## RbCuPdF5 (Pnma)
r2SCAN and HSE06 results
frequency of the strongest IR mode: 485 cm⁻¹
IIR of the strongest band: 589 km/mol
total IR intensity: 1456 km/mol
max. polar LO freq.: 579 cm⁻¹